First-principles data

CdTe (F-43m) with Na on 6.25% of the Cd sites (9.0×10²⁰ cm⁻³), periodic array of neutral dopants, at the undoped r2SCAN+rVV10 lattice, no spin-orbit coupling by DFT (r2SCAN) (remark: the same calculation in HSE06 missed its lab check) => theoretical band-gap change ΔEg for jellium hole doping of the pure host to the same carrier concentration 0.028 eV, absorption-edge upshift ΔE (undoped host + jellium, same hole concentration p) 0.413 eV, conductivity effective mass of the undoped host with an equal hole concentration in jellium 0.644 m_e, unscreened plasma energy Ep of the host crystal with the same hole density compensated by jellium instead of dopant ions 1.39 eV